compound, theory, remark, result
I-42d AgGaTe2(110) on I-42d CuInTe2(110), r2SCAN+rVV10, -, interface separation work (W_sep) 0.85 J m⁻²; d_min across the interface 2.58 Å; interface dipole Δ 0.08 eV
Ti2AlC(0001) on a TiAlN2(001) [rock salt (100)] substrate, r2SCAN+rVV10, -, interface separation energy 2.79 J m⁻²; minimum atom–atom distance between film and substrate 2.12 Å; ΔΦ (Ti2AlC relative to TiAlN2) 3.11 eV
Hf5Ge3(10-10) on a hafnium silicate (101) substrate, r2SCAN+rVV10, -, minimum atom–atom distance between film and substrate 2.24 Å; interface dipole Δ 1.84 eV
lanthanum hafnate (110) covered by silver iodide (110), r2SCAN+rVV10 with HSE06 band edges, -, valence band step from La2Hf2O7 to AgI 1.58 eV; conduction band step from La2Hf2O7 to AgI -2.05 eV
amorphous Al0.6Zn0.4O1.3 on 4H-SiC, r2SCAN with hybrid band edges, a learned potential made the glass, valence band discontinuity (barrier for holes) 2.607 eV
amorphous SiO2/predominantly crystalline HfO2 with an oxide layer of thorium at 3.6×10¹⁴ cations/cm², r2SCAN meta-GGA, a learned potential made the glass; this method failed its lab check, threshold voltage shift ΔVth -0.391 V; increase in stack thickness 1.609 Å; formation energy per cation from the crystalline oxide 0.662 eV
BaMoO3(100) on a dicalcium silicide (001) substrate, r2SCAN+rVV10, this method failed a lab check: work of separation, interface separation energy 2.23 J m⁻²
Zr3Cu4Si2 on ZnTe(001), r2SCAN with HSE06 band edges, this method failed its lab check, n-type SBH 0.99 eV; p-type SBH 0.97 eV
"crystalline Mo3TaN4/amorphous zirconia interface, with 4.5 O/nm² at the interface", r2SCAN meta-GGA, a learned potential made the glass, vacuum work function of the separated metal slab 5.947 eV
aluminum(111) on a thallium fluoride (100) substrate, r2SCAN+rVV10, -, minimum atom–atom distance between film and substrate 3.22 Å; interface dipole Δ 0.45 eV
amorphous LaPO4 on 4H-SiC, r2SCAN meta-GGA, a learned potential made the glass, gate dielectric density 4.287 g/cm3; electronic dielectric constant of the gate insulator 3.006
Ga2AsP(100) [zincblende (110)] covered by copper aluminum diselenide (110), r2SCAN+rVV10 with HSE06 band edges, not checked against measurements, valence band step from Ga2AsP to CuAlSe2 -0.51 eV; conduction band step from Ga2AsP to CuAlSe2 0.04 eV
Fm-3m MgS(100) on P21/c La2SiO5(100), r2SCAN+rVV10, -, interface separation energy 0.95 J m⁻²; minimum atom–atom distance between film and substrate 2.00 Å; interface dipole Δ 1.63 eV
F-43m AlSb(110) on Pm-3m Mg3NF3(100), r2SCAN+rVV10 with HSE06 band edges, -, valence band step from Mg3NF3 to AlSb 3.09 eV; conduction band step from Mg3NF3 to AlSb -0.83 eV
"F-43m CdSe(100) on F-43m CuI(100), fit 2", r2SCAN+rVV10 with HSE06 band edges, not checked against measurements, valence band step from CuI to CdSe -1.02 eV; conduction band step from CuI to CdSe -2.19 eV
P21/m Nb2Se3(10-1) on Ia-3 Lu2O3(100), r2SCAN+rVV10, -, minimum atom–atom distance between film and substrate 1.94 Å; interface dipole Δ 0.74 eV
CrRu/amorphous alumina interface, r2SCAN meta-GGA, a learned potential made the glass, vacuum work function of the separated metal slab 4.187 eV; ideal work of separation with unrelaxed surfaces 2.084 J m⁻²
MoSTe on PtSeTe, r2SCAN+rVV10 with HSE06 band edges, this method failed a lab check: barrier for holes, valence band step from MoSTe to PtSeTe 0.005 eV
Nb3S4(10-10) on a silver subfluoride (10-10) substrate, r2SCAN+rVV10, -, interface separation energy 1.66 J m⁻²; minimum atom–atom distance between film and substrate 2.03 Å; ΔΦ (Nb3S4 relative to Ag2F) -1.47 eV
Ni3Sn4(001) on a zirconium trisulfide (001) substrate, r2SCAN+rVV10 with HSE06 band edges, this method failed a lab check: a barrier's change between two metals on one substrate, n-type SBH 0.33 eV; p-type SBH 1.63 eV
CoZn13/SiGe(001) stack, r2SCAN meta-GGA, -, interfacial energy 0.88 J m⁻²
tantalum carbide (100) on a gallium antimonide (100) substrate, r2SCAN+rVV10, -, minimum atom–atom distance between film and substrate 2.10 Å; interface dipole Δ -0.62 eV
"I-42d MgGeAs2(001) on I-42d CdSnP2(100), fit 3", HSE06 hybrid DFT, not checked against measurements, valence band step from CdSnP2 to MgGeAs2 0.23 eV; conduction band step from CdSnP2 to MgGeAs2 0.55 eV
"zinc telluride (110) on a CdZnTe2(100) [zincblende (110)] substrate, lattice match 2", r2SCAN+rVV10, -, interface separation work (W_sep) 0.82 J m⁻²; d_min across the interface 2.65 Å; interface dipole Δ 0.05 eV
cobalt aluminide (110) on an aluminum phosphide (110) substrate, r2SCAN+rVV10, this method failed a lab check: work of separation, interface separation energy 2.16 J m⁻²
zirconium monosilicide/cadmium sulfide (0001) stack, r2SCAN with HSE06 band edges, this method failed a lab check: a barrier's change between two contacts on one III–V crystal; this method failed a lab check: a barrier's change between two nitrides or other such compounds on Si or Ge, n-type SBH -0.05 eV; p-type SBH 2.21 eV
vanadium dihydride (110) on a Pb2OClF(001) substrate, r2SCAN+rVV10 with HSE06 band edges, this method failed a lab check: a barrier's change between two metals on one substrate, n-type SBH 0.41 eV; p-type SBH 2.93 eV
divanadium carbide (010) on a boron(10-11) substrate, r2SCAN+rVV10, -, minimum atom–atom distance between film and substrate 1.54 Å; interface dipole Δ -1.33 eV
tantalum diantimonide (20-1) on a t-HfO2(001) substrate, r2SCAN+rVV10 with HSE06 band edges, this method failed a lab check: a barrier's change between two metals on one substrate, n-type SBH 1.77 eV; p-type SBH 4.53 eV
monolayer SnSe2 on Ru(0001), r2SCAN+rVV10 with HSE06 band edges, "the sheet didn't stay whole; this method failed a lab check: a barrier's change between two contacts, against spectra", n-type SBH 0.30 eV; p-type SBH 1.135 eV
Sr3P2O8(01-12) covered by hafnium oxide (010) (Pbca), r2SCAN+rVV10 with HSE06 band edges, -, valence band step from Sr3P2O8 to HfO2 -0.31 eV; conduction band step from Sr3P2O8 to HfO2 -1.84 eV
Si0.5Ge0.4375Sn0.0625/Ge0.78125Si0.21875 heterojunction (substrate: Si0.25Ge0.75(001)), HSE06 with spin–orbit coupling, -, conduction band step from Si0.5Ge0.4375Sn0.0625 to Ge0.78125Si0.21875 0.204 eV; valence band step from Ge0.78125Si0.21875 to Si0.5Ge0.4375Sn0.0625 -0.161 eV; calculated energy gap of Si0.5Ge0.4375Sn0.0625 0.896 eV; calculated energy gap of Ge0.78125Si0.21875 0.938 eV